Simulation summary

Within r²SCAN+rVV10, RbTiTe2(11-23) (R-3m, #166) (remark: perhaps lowered by a distortion) is found to have a specific surface energy of 0.3 J/m².
BaFe2Ge2(1 0 5) (I4/mmm, #139) was studied in DFT-r2SCAN, where its specific surface energy equals 0.9 J/m².
Within r²SCAN+rVV10, the (201) surface of CsRbCu4F12 (Pmn21) (remark: may be polar) is found to have a specific surface energy of 0.6 J/m².
Within DFT-r2SCAN, Be13C5N2(1 0 7) (I-4m2, #119) is found to have a specific surface energy of 1.4 J/m².